First-principles data

With HISS, we obtain for an O vacancy with added F near the interface of amorphous HfO2 on amorphous SiO2 (model 2) (0.3 Å into the amorphous HfO2 from interface 1) (remark: one site in one model; shallow levels aren't counted) a most stable charge state over the full EF range of the a-HfO₂ bandgap of 1 e.